Calculated properties

Formula; Space group; System; Method; Remark; Principal ²⁹Si hyperfine value (smallest in size) [MHz]; Principal ²⁹Si hyperfine value (middle in size) [MHz]; Principal ²⁹Si hyperfine value (largest in size) [MHz]
diamond cubic Si; Fd-3m, #227; substitutional Ta, charge 0, spin 1/2, about D2d symmetry, nucleus: Si with 4 Si at 2.36 Å, 8.04 Å from the atom with the most spin, mean of 8 alike; HSE06; the isotropic part lacks core polarization; -1.19; -1.23; -1.37